{"compound": "a-InGaZnO4 obtained at a quenching rate of 3 K ps⁻¹", "system": "O atom (bonded to 1 In and 2 Ga; 2.60 Å from the defect) at interstitial H (charge -1; as H on metal; nearest metals In at 1.8 Å, Ga at 2.1 Å, Ga at 2.6 Å, Ga at 2.8 Å and Ga at 2.8 Å)", "method": "HSE06 on r2SCAN geometries", "remark": "such values missed their lab check; a learned potential made the glass; usually not the lowest form at this charge; includes a lasting rearrangement of the glass", "quadrupole coupling C_Q of ¹⁷O [MHz]": -4.11}
{"compound": "amorphous multicomponent oxide with In, Ga and Zn cations in a mole ratio of 5:1:3", "system": "O atom (bonded to 1 In, 2 Ga and 1 Zn; 2.77 Å from the defect) at an O vacancy holding one H (charge +1; as H on metal; the missing O was bonded to 1 Ga and 2 Zn; nearest metals Ga at 1.9 Å, Zn at 2.0 Å, Zn at 2.3 Å, In at 3.0 Å and Ga at 3.4 Å)", "method": "DFT-r2SCAN", "remark": "such values missed their lab check; a learned potential made the glass", "quadrupole coupling C_Q of ¹⁷O [MHz]": 3.42, "field-gradient asymmetry η": 0.56}